(001)-oriented Zr₂Se₃S₃ surface [Pm, monoclinic]; r2SCAN+rVV10; specific surface energy: 0.16 J/m²
(100)-oriented V₂In₂O₇ surface [C2/m, monoclinic]; r2SCAN meta-GGA; specific surface energy: 0.88 J/m²
(10-11)-oriented Co₉Lu₂Ca surface [R-3m, rhombohedral]; r2SCAN meta-GGA; specific surface energy: 1.69 J/m²
(301)-oriented chalcopyrite CaGeN₂ surface; r2SCAN meta-GGA; specific surface energy: 1.66 J/m²
Sc5Ga2Bi [I4/mcm], (114) surface; r2SCAN meta-GGA; specific surface energy: 1.19 J/m²
(110)-oriented MoHf₃N₆ surface [Cmc2₁, orthorhombic]; r2SCAN meta-GGA; specific surface energy: 0.96 J/m²
Tl3AgTe2 [P21/c], (110) surface; r2SCAN+rVV10; specific surface energy: 0.31 J/m²
(01-12)-oriented MgCa₂BaSi₂O₈ surface [P-3, trigonal]; r2SCAN+rVV10; specific surface energy: 1.32 J/m²
Tb2SeS [R3m], (01-18) surface; r2SCAN meta-GGA; specific surface energy: 1.01 J/m²
(001)-oriented Mn₂Cd₃Te₅ surface [I-4m2, tetragonal]; r2SCAN meta-GGA; specific surface energy: 0.36 J/m²
(041)-oriented NbSe₅ surface [Cmcm, orthorhombic]; r2SCAN+rVV10; specific surface energy: 0.26 J/m²
(10-13)-oriented dhcp praseodymium surface [P6₃/mmc, hexagonal]; r2SCAN meta-GGA; specific surface energy: 0.87 J/m²
(120)-oriented BiPd₂Ca₂ surface [Fdd2, orthorhombic]; r2SCAN meta-GGA; specific surface energy: 0.70 J/m²
(201)-oriented Ti₃MgN₄ surface [Cmmm, orthorhombic]; r2SCAN meta-GGA; specific surface energy: 1.40 J/m²
(100)-oriented CoNb₂ surface [I4/mcm, tetragonal], ISPIN = 1; r2SCAN meta-GGA; specific surface energy: 2.79 J/m²
(111)-oriented Ga₃Nb₅ surface [I4/mcm, tetragonal]; DFT (PBEsol); specific surface energy: 2.38 J/m²